YPd2Si2 in I4/mmm | GGA-PBEsol | (ρλ)_c: 7.441 10⁻¹⁶ Ω m²
Hf2TaC3 in P-3m1 | GGA-PBEsol | (ρλ)_c: 13.75 10⁻¹⁶ Ω m²
RuNiGeSi in P4mm | GGA-PBEsol | (ρλ)_c: 16.80 10⁻¹⁶ Ω m²
hcp elemental magnesium, external pressure of 1.5 GPa | GGA-PBE | (ρλ)_c: 8.896 10⁻¹⁶ Ω m²
PdCuCoSn in P3m1 | GGA-PBEsol | (ρλ)_c: 32.51 10⁻¹⁶ Ω m²
Fe2LuSi2 in I4/mmm | GGA-PBEsol | (ρλ)_c: 7.873 10⁻¹⁶ Ω m²
Hf2NbC2N in I4mm | GGA-PBE | (ρλ)_c: 19.55 10⁻¹⁶ Ω m²
ε-zirconium(II) hydride, external pressure of 4 GPa | GGA-PBEsol | (ρλ)_c: 18.54 10⁻¹⁶ Ω m²
PdTe2 in P-3m1 | GGA-PBEsol | (ρλ)_c: 13.57 10⁻¹⁶ Ω m²
Hf2ZrCN2 in I4mm | GGA-PBEsol | (ρλ)_c: 14.77 10⁻¹⁶ Ω m²
AuCuSnBi in P3m1 | GGA-PBEsol | (ρλ)_c: 12.12 10⁻¹⁶ Ω m²
TiNb2CN2 in I4mm | GGA-PBE | (ρλ)_c: 23.69 10⁻¹⁶ Ω m²
ThCr2Si2-type LaPd2As2, in the SrPd2As2 lattice | GGA-PBE | (ρλ)_c: 12.94 10⁻¹⁶ Ω m²
YNi2B2C (yttrium nickel borocarbide) in I4/mmm | GGA-PBE | (ρλ)_c: 12.41 10⁻¹⁶ Ω m²
ZrRuPdSi2 in I-4m2 | GGA-PBE | (ρλ)_c: 8.934 10⁻¹⁶ Ω m²
rhombohedral elemental bismuth, external pressure of 3 GPa | PW91 (remark: doubtful) | (ρλ)_c: 106.3 10⁻¹⁶ Ω m²
CaCu2Ge2 in I4/mmm, in the CaCu2Si2 lattice | GGA-PBEsol | (ρλ)_c: 9.059 10⁻¹⁶ Ω m²
NbP (niobium monophosphide) in P-6m2 | GGA-PBEsol | (ρλ)_c: 32.56 10⁻¹⁶ Ω m²
Zr2Te2SeS in P3m1 | PBE+D3(BJ) | (ρλ)_c: 404.9 10⁻¹⁶ Ω m²
Cu2TlSe2 in I4/mmm | GGA-PBEsol | (ρλ)_c: 46.78 10⁻¹⁶ Ω m²
Hf2TaC2N in P-3m1 | GGA-PBEsol | (ρλ)_c: 16.65 10⁻¹⁶ Ω m²
HfTe2 (hafnium(IV) telluride) in P-3m1 | PBE+D3(BJ) | (ρλ)_c: 77.35 10⁻¹⁶ Ω m²
AgBi2 in R-3m | GGA-PBE | (ρλ)_c: 13.04 10⁻¹⁶ Ω m²
α-CTa2 in P-3m1 | GGA-PBEsol | (ρλ)_c: 20.57 10⁻¹⁶ Ω m² | Poisson's ratio (Hill): 0.271 | longitudinal sound speed in the polycrystalline material: 5.572 km/s | aggregate shear-wave velocity VS: 3.125 km/s | Debye characteristic temperature from elastic data: 433.4 K